r2SCAN meta-GGA predicts that Ag5Cu3 (space group #123) (uniaxial ε_[110] = +1.5%, ε⊥ = 0) has a minimum optical phonon frequency ω_min at the Γ point (imaginary modes negative) of 47.01 cm-1.